DFT-PBEsol predicts that a neutral Sn vacancy (site 2 of 8) in Sn8Si7C [P1] (32-atom cell) has an electronic density of states near the Fermi level (within about 0.4 eV) of 0.258 states/eV per atom.

DFT-HSE06 predicts that HfTi3C2N2 [C2/m] has an electronic density of states near the Fermi level (within about 0.4 eV) of 0.270 states/eV per atom.

DFT-r2SCAN predicts that a neutral vacancy on the Ga sublattice (V_Ga) (12-fold site) in Rh2Ga5 [P-1] (supercell size: 28 atoms) has an electronic density of states near the Fermi level (within about 0.4 eV) of 0.237 states/eV per atom.

HSE12 predicts that a neutral Zn-on-Bi antisite in Pd9ZnBi2 [P4/mmm] (24-atom cell) has an electronic density of states near the Fermi level (within about 0.4 eV) of 0.422 states/eV per atom.

BEEF-vdW predicts that a neutral vacancy on the Ni sublattice (V_Ni) (site 3 of 3) in Ca4Ni3Bi8 [P-4m2] (supercell size: 30 atoms) has an electronic density of states near the Fermi level (within about 0.4 eV) of 0.623 states/eV per atom.

r2SCAN+rVV10 gives a neutral Ag vacancy in AgSn2GeAs4 [I-42m] (32-atom cell) an electronic density of states near the Fermi level (within about 0.4 eV) of 0.316 states/eV per atom.

AM05 gives D03 Fe3Ga [Fm-3m] (remark: doubtful: the average over energy may be far from the value at the Fermi level itself, and can even change the other way) an electronic density of states near the Fermi level (within about 0.4 eV) of 0.985 states/eV per atom and a spin polarization near the Fermi level of -28.27 %.

BEEF-vdW gives Cu3AsS4 [P-43m] an electronic density of states near the Fermi level (within about 0.4 eV) of 0.401 states/eV per atom.

DFT-HSE06 gives a Zr-for-La substitution (Zr_La) in LaCoC [P4_2/mmc] (site fraction 1/8) an electronic density of states near the Fermi level (within about 0.4 eV) of 0.378 states/eV per atom.

DFT-r2SCAN predicts that Hf5Ge4 [P6_3/mcm] has an electronic density of states near the Fermi level (within about 0.4 eV) of 0.418 states/eV per atom.

TM predicts that neutral Hf on the Ti site (Hf_Ti) in Cr2TiHf2N5 [R-3m] (supercell size: 40 atoms) has an electronic density of states near the Fermi level (within about 0.4 eV) of 0.293 states/eV per atom, a spin polarization near the Fermi level of -12.11 %, a total spin magnetic moment of the cell of 20.72 μ_B and a max. atomic spin moment m_s of 2.516 μ_B.

DFT (LDA) gives Ti3TaNb3C7 [R3m] an electronic density of states near the Fermi level (within about 0.4 eV) of 0.304 states/eV per atom.

HISS predicts that La2AsSe [C2/c] has an electronic density of states near the Fermi level (within about 0.4 eV) of 0.323 states/eV per atom.

HSE03 predicts that a Ni-for-Co substitution (Ni_Co) in B2 CoAl (site fraction 1/16) has an electronic density of states near the Fermi level (within about 0.4 eV) of 0.332 states/eV per atom.

DFT-r2SCAN gives Pb substituting for Bi (site 2 of 2) in BaBiO3 [P-1] (1 in 6) an electronic density of states near the Fermi level (within about 0.4 eV) of 0.111 states/eV per atom.

DFT-r2SCAN predicts that Ni8SnAs2 [P-1] has an electronic density of states near the Fermi level (within about 0.4 eV) of 0.694 states/eV per atom.

DFT-PBEsol gives Sc4SiGe3 [Cm] an electronic density of states near the Fermi level (within about 0.4 eV) of 0.515 states/eV per atom and a mixing enthalpy with respect to Cmcm ScSi and Cmcm ScGe of 4.217 meV/atom.

DFT-PBEsol gives a neutral O interstitial in V [Pm-3n] (32-atom cell) an electronic density of states near the Fermi level (within about 0.4 eV) of 1.223 states/eV per atom.

vdW-DF3-opt1 gives La3RhIn3Si2 [P31m] (remark: doubtful: the average over energy may be far from the value at the Fermi level itself, and can even change the other way) an electronic density of states near the Fermi level (within about 0.4 eV) of 0.478 states/eV per atom.

DFT-PBEsol predicts that a Co-for-Pd substitution (Co_Pd) (next to 4 Pd and 8 V) in V2Pd3 [I4/mmm] (site fraction 1/15) has an electronic density of states near the Fermi level (within about 0.4 eV) of 0.955 states/eV per atom.

DFT-PBEsol predicts that Sn substituting for Mg in MgMn2Rh3 [P4/mmm] (1 in 4) has an electronic density of states near the Fermi level (within about 0.4 eV) of 0.715 states/eV per atom, a spin polarization near the Fermi level of 69.38 %, a total spin magnetic moment of the cell of 31.24 μ_B and a max. atomic spin moment m_s of 3.342 μ_B.

SG4 predicts that Al substituting for Co (5-fold site) in YCo2Ge2 [Cmme] (1 in 12) has an electronic density of states near the Fermi level (within about 0.4 eV) of 0.683 states/eV per atom.

DFT-HSE06 gives a neutral vacancy on the Al sublattice (V_Al) (site 4 of 4) in AgAl7 [P4/mmm] (supercell size: 32 atoms) an electronic density of states near the Fermi level (within about 0.4 eV) of 0.331 states/eV per atom.

DFT-PBEsol predicts that a B-for-C substitution (B_C) (next to 3 Mo and 3 Zr) in Zr2Mo2C3 [P-1] (site fraction 1/15) has an electronic density of states near the Fermi level (within about 0.4 eV) of 0.446 states/eV per atom.

DFT-PBEsol gives a neutral vacancy on the Ag sublattice (V_Ag) in Ag3Te [Pm-3m] (supercell size: 32 atoms) an electronic density of states near the Fermi level (within about 0.4 eV) of 0.233 states/eV per atom.

DFT-r2SCAN gives a Zn-for-Cu substitution (Zn_Cu) in orthorhombic Cu2GeSe3 [Imm2] (25% Zn substitution) an electronic density of states near the Fermi level (within about 0.4 eV) of 0.149 states/eV per atom.

DFT-PBEsol predicts that a neutral vacancy on the Pd sublattice (V_Pd) in PdMoP2 [P6_3/mmc] (supercell size: 32 atoms) has an electronic density of states near the Fermi level (within about 0.4 eV) of 0.375 states/eV per atom.

DFT-r2SCAN gives a Si-for-P substitution (Si_P) in FrGaP [Immm] (16.7% Si substitution) an electronic density of states near the Fermi level (within about 0.4 eV) of 0.260 states/eV per atom.

DFT-r2SCAN predicts that a neutral vacancy on the Ta sublattice (V_Ta) (next to 6 Se) in TaWSe2Te2 [P3m1] (supercell size: 36 atoms) (remark: doubtful: the cells may differ in a second way, such as a distortion that only some of them made, so their differences needn't come from the stated change) has an electronic density of states near the Fermi level (within about 0.4 eV) of 0.377 states/eV per atom.

DFT-PBEsol predicts that neutral Fe on the Nb site (Fe_Nb) (site 1 of 5) in Nb14WFe [P4/mmm] (supercell size: 32 atoms) has an electronic density of states near the Fermi level (within about 0.4 eV) of 1.076 states/eV per atom.

DFT-r2SCAN gives Ba2N2At [P-1] an electronic density of states near the Fermi level (within about 0.4 eV) of 0.392 states/eV per atom.

DFT (LDA) predicts that a Sn-for-Al substitution (Sn_Al) in Cu3AlTe4 [P-43m] (site fraction 1/4) has an electronic density of states near the Fermi level (within about 0.4 eV) of 0.501 states/eV per atom.